{"formula": "La6CoAg2", "sg": "P21/c", "xc": "r²SCAN", "mean Bader charge on lanthanum atoms [e]": 0.83, "mean Bader charge on cobalt atoms [e]": -1.55, "mean Bader charge on silver atoms [e]": -1.73}